HSE06 on r2SCAN geometries run on SiC in F-43m, intrinsic stacking fault on (111), with 2×10²⁰ free electrons per cm³ (remark: not checked against measurements) finished: fault energy per unit area = 16.6 mJ/m²